| Formula | Space group | Method | Result | experimental value |
|---|---|---|---|---|
| PuB6 | Pm-3m | r²SCAN | ρ 7.37 g/cm³; E$_{hull}$ (compound itself excluded from the hull) -57 meV atom⁻¹; cohesive energy 6.28 eV atom⁻¹; density of states at the Fermi level 0.36 per eV per atom | density 7.31 g/cm³ (X-ray) |
| RbTl$_{2}$Bi$_{3}$Te$_{6}$ | P$\bar{3}$m1 | r2SCAN+rVV10 | ρ 7.28 g/cm³; E$_{hull}$ (compound itself excluded from the hull) 1 meV atom⁻¹; cohesive energy 2.82 eV atom⁻¹ | - |
| K4CuO2Br2 | Ibam | r²SCAN | ρ 2.83 g/cm³; E$_{hull}$ (compound itself excluded from the hull) 71 meV atom⁻¹; cohesive energy 3.22 eV atom⁻¹ | - |
| NaAlVF6 | Imma | r²SCAN | ρ 2.84 g/cm³; E$_{hull}$ (compound itself excluded from the hull) 36 meV atom⁻¹; cohesive energy 5.01 eV atom⁻¹ | - |